First-principles data

compound & theory & remark & result \\
\hline
bulk α (corundum, R-3c) Al2O3 & r2SCAN+rVV10 & not checked against measurements & volume per cation 21.10 Å³ \\
bulk cubic (Fm-3m) ZrO2 & r2SCAN+rVV10 & not checked against measurements & volume per cation 32.77 Å³; energy with respect to the bulk monoclinic (P21/c) phase 138.1 meV per cation \\
bulk body-centred tetragonal (P42/mnm) AlN & r2SCAN+rVV10 & not checked against measurements & volume per cation 21.53 Å³; relative energy (bulk P63mc wurtzite taken as zero) 71.5 meV per cation \\